Simulation summary

Calculations on Ge substituting for Bi in Sr4GaBi (C2/c) (1 in 4) with HISS yield a mean density of states in a window of roughly ±0.4 eV centred on EF of 0.502 states/eV per atom.

Calculations on a neutral Vac_Zr center (site 3 of 4) in Hf3Zr4TiN8 (Cm) (48-atom cell, from the pure elements) with PET-OMAD-S (machine-learned potential) yield a defect formation energy of 3.29 eV.

Calculations on the (010) face of trisilver tetroxide (Ag3O4) (P21/c) (9.2 Å film) with r2SCAN yield a vacuum work function of 6.21 eV.

Calculations on a TiAg4(100) slab (I4/m) (16.1 Å film) with PBEsol yield a mean density of states in a window of roughly ±0.2 eV centred on EF of 0.671 states/eV per atom.

Calculations on TiTa4Mo5 (P4/mmm) with PET-OMat-S (machine-learned potential) yield a V/N of 16.7 Å^3/atom.

Calculations on RhIr3 (Fmmm) with r2SCAN+SOC yield a mean density of states in a window of roughly ±0.4 eV centred on EF of 0.982 states/eV per atom.

Calculations on a sheet of HfSeHBr (R3m) (3 layers) with HSE06+D3(BJ) yield a calculated band gap Eg of 0.36 eV.

With HISS, we obtain for CV2 (P-3m1) a mean density of states in a window of roughly ±0.4 eV centred on EF of 0.303 states/eV per atom.

When Gd2Ti2O7 (Fd-3m) is measured, the ordered moment is 1.9 μB (pyrochlore, for Gd, 0.25 K, less ordered Gd sublattice (1/4 of sites), 4-k model, neutron diffraction). Calculations on gadolinium titanate pyrochlore with mBEEF yield a maximum site-projected spin moment of 6.817 μB.

Calculations on W5Cr (C2/m) with MACE-MPA-0 (machine-learned potential) (remark: without LO-TO splitting) yield a highest optical phonon frequency at Γ of 268 1/cm.

With DD-r2SCANH, we obtain for ScInCrO6 (Fmm2) a calculated band gap Eg of 3.35 eV.

With r2SCAN, we obtain for a FeCo2Ni2(11-20) slab (R3m) (7.4 Å film) a surface formation energy of 2.40 J/m².

Calculations on Ir3Co (R-3m) with HSE06 yield a mean density of states in a window of roughly ±0.2 eV centred on EF of 0.578 states/eV per atom, a spin polarisation near the Fermi level of -1.68 % and a maximum site-projected spin moment of 2.155 μB.

Calculations on a Ti6WAl5(010) slab (Cmmm) (18.5 Å film) with vdW-DF2 yield a vacuum work function of 4.54 eV.

With PBEsol, we obtain for IrCo3Ag3Cu (P-4m2) a mean density of states in a window of roughly ±0.4 eV centred on EF of 1.047 states/eV per atom, a spin polarisation near the Fermi level of -62.83 % and a maximum site-projected spin moment of 1.824 μB.

With r2SCAN, we obtain for a neutral Vac_Au center in Ca2AuCu (P4/mmm) (32-atom cell) an average outward relaxation of the first-neighbor shell around the defect of 0.014 Å and a largest displacement magnitude among host-lattice atoms of 0.034 Å.

Calculations on CoPd5Cu6Sn4 (Fmmm) with r2SCAN yield a V/N of 14.9 Å^3/atom.

Calculations on a Ge_C center in disilicon carbide (Si2C) (I41/amd) (1 in 10) with r2SCAN+D3(BJ)-ATM yield a mean density of states in a window of roughly ±0.4 eV centred on EF of 0.107 states/eV per atom.

With HSE12s, we obtain for a RaS2(010) slab (C2/c) (4.8 Å film) an IP of 5.72 eV.

With mBEEF, we obtain for a (10-10) film of Pt (about 10 Å thick, with Ir for the outermost Pt) a vacuum work function of 5.85 eV.

With MS-PBEl, we obtain for a WPd4Au(110) slab (Pmmm) (4.5 Å film) (remark: doubtful: the average over energy may be far from the value at the Fermi level itself, and can even change the other way) a mean density of states in a window of roughly ±0.2 eV centred on EF of 0.617 states/eV per atom.

With HISS, we obtain for a neutral Fe vacancy (4-fold site) in ZrFe6P4 (P-6m2) (33-atom cell) a mean density of states in a window of roughly ±0.4 eV centred on EF of 0.191 states/eV per atom.

With optPBE-vdW, we obtain for the (001) surface of Pb8Te (I4/mmm) (10.0 Å film) (remark: doubtful: it includes the strain energy of another functional's geometry) a surface formation energy of 0.39 J/m².

Calculations on a neutral Se_Ge center (next to 1 S, 4 Se and 1 Te) in Ge6SSe2Te3 (P1) (24-atom cell, from the pure elements) with r2SCAN yield a defect formation energy of 1.30 eV.

Calculations on In substituting for Bi in Bi2O2Te (I4/mmm) (1 in 10) with r2SCAN+rVV10 (remark: doubtful: it includes the strain energy of another functional's geometry) yield a substitutional energy of -0.27 eV.

Calculations on a neutral Au_Co center in AuCoO2 (R-3m) (28-atom cell) with r2SCAN yield an average outward relaxation of the first-neighbor shell around the defect of 0.194 Å and a largest displacement magnitude among host-lattice atoms of 0.196 Å.

Calculations on an In_Hg center (site 2 of 2) in Cd3Hg2ZnSe6 (Pm) (1 in 4) with HSE06 yield a calculated widest gap in the density of states around EF of 0.755 eV and a calculated energy gap between occupied and unoccupied states of 0.000 eV.

Calculations on the (11-20) surface of AuBi2Sb (R-3m) (10.7 Å film) with LDA (remark: doubtful: it includes the strain energy of another functional's geometry) yield a surface formation energy of 0.68 J/m².

Calculations on a Sc3HfSn2C2(11-20) slab (P3m1) (5.0 Å film) with PBEsol yield a vacuum work function of 3.32 eV.

Calculations on a Nb_Zr center (14-fold site) in Zr6Ru5Pd (C2/m) (1 in 12) with PBEsol yield a mean density of states in a window of roughly ±0.4 eV centred on EF of 0.611 states/eV per atom.

Calculations on a Pt_Au center in CaY2Au2CuIn3 (Cm) (1 in 6) with LDA yield a mean density of states in a window of roughly ±0.4 eV centred on EF of 0.494 states/eV per atom.

With r2SCAN, we obtain for Sc2Ni4GaGe3 (P-4m2) a mean density of states in a window of roughly ±0.4 eV centred on EF of 0.578 states/eV per atom.